With r²SCAN+rVV10, we obtain for the reaction Si-O + HF → Si-F + H-O of one molecule with one Si-O bond in reduced-density amorphous SiO2 (for one representative 1.62 Å Si–O bond, attacked Si coordinated by 4 O, leaving O by 2 Si, Si–O–Si angle 129°) (remark: this method missed its lab check on reaction energies; the glass is a bond-switching model) a free energy of reaction (each gas at 1 bar, 25 °C) of 0.72 eV, a free energy of reaction (each gas at 1 bar, 400 °C) of 1.27 eV and a free energy of reaction (each gas at 1 bar, 900 °C) of 1.98 eV.
With RPBE//r²SCAN+rVV10, we obtain for the etch step H(g) → H (on its neighbour Ge), with the surface's Ge-Ge parted (the first reaction of H• near the Ge-Ge back bond of (*Ge)2(*GeCl)GeCl) on Cl-terminated Ge(100)-(2×1), one Cl per dimer atom (periodic surface cell, 1.28 nm² in area) (remark: not checked against measurements) an adsorption energy before reaction (negative if bound) of 0.08 eV and a reaction energy (from the separated reactants to the product) of -0.92 eV.
With RPBE, we obtain for a Si dangling bond (three C back bonds) near the interface of SiO2 with the polar faces of 4H-SiC (0.8 Å into the 4H-SiC from interface 1, the Si face, (0001), of 4H-SiC against SiO2, total charge 0, reaction: Si• + NH3 → Si-NH2 + H) (remark: one path at one site in one model; an end point may not be fully relaxed; the path dips below its start; not checked against measurements) a reaction energy (final less initial state) of 1.93 eV.
Calculations on the metathesis reaction Co(CH2CHCH2)(CO)3 + Zn(C2H5)2 → Co(C2H5)(CO)3 + Zn(CH2CHCH2)(C2H5) in the gas phase with PBE0-D3(BJ)//ωB97X-D3(BJ) (remark: not checked against measurements; the saddle lies below the separated products) yield an activation enthalpy at 298 K (from separated reactants, singlet path) of 50.3 kJ/mol.
With DFT-r2SCAN, we obtain for monoclinic (P21/c) ZrO2 with Pb on 3.12% of the cation sites and compensating vacancies on 1.56% of the O sites (stress-free, one quasi-random Zr31PbO63 cell) (remark: not checked against measurements) an energy relative to the polar Pca21 phase of -35.1 meV per formula unit.
With r²SCAN+rVV10, we obtain for one Y atom on a free-standing pristine PtS2 monolayer with the octahedral 1T structure (in its adsorbed configuration) (remark: this method missed its lab check) a distance from the sheet's mid-plane of 1.93 Å.
With ωB97X-D3(BJ), we obtain for gaseous Mo(NH2)4⁻ (doublet, anion of: tetraamidomolybdenum) (remark: a ground state's spin is unsure) a Hirshfeld charge on the Mo atom of 0.29 e, a Hirshfeld charge on each amido ligand of -0.32 e, a Hirshfeld spin population on the Mo atom of 0.86 and a Hirshfeld spin population on each amido ligand of 0.04.
Calculations on the reaction NH2* + O* → NH* + OH* on Si-terminated PtSi(011) (axes b < a < c) with rev-vdW-DF2 yield a N-H distance in the transition state (breaking bond) of 1.42 Å, a H-O distance in the transition state (forming bond) of 1.16 Å, a magnitude of the transition state's imaginary frequency (rigid slab) of 856 cm-1, a net Bader charge on the adsorbate in the transition state of -2.03 e and a zero-point correction to the forward barrier of -0.13 eV.